formula	case	method	remark	result
hydroxylated (001) face of monoclinic-phase ZrO2 with bridge-bonded OH at an areal density of 7.5 nm⁻²	band of the bend of OH bonded to two Zr (the highest in wavenumber of 4 such; one mode per cell) at the reacting site after the step O-H* + HfCl4 → O-HfCl3* + HCl, simulation cell of 1.1 nm²	rev-vdW-DF2	such values missed their lab check in r2SCAN+rVV10; the product may have lower forms	harmonic wavenumber 1121 cm-1
SiH3SiH2(ads) on Mo3Si(110) (Si-term., 3.7 N(CH3)2/nm² preadsorbed)	A = 1.35 nm²	rev-vdW-DF2	the layer rearranges into a higher form than its reference, and a lower one may exist; an adsorbate has partly split; the search may have missed a lower arrangement of the layer	net Bader charge on the adsorbate -0.53 e; work function change on adsorption 0.38 eV; highest harmonic wavenumber of the adsorbate 2106 cm-1